First-principles data

CrPt2CoO4 (space group C2/m), (001)-plane biaxial strain: +0.75% by SevenNet-0 (machine-learned potential) (remark: doubtful: it relaxed to a cell whose proportions differ from the given one's by over 8%) => energy relative to the unstrained cell 0.875 meV/atom, mean in-plane stress, positive in tension 1.551 GPa
Ge9Si (space group I-4m2), (001)-plane biaxial strain: +1.2% by Tersoff (force field) => volume 22.7 Å³/atom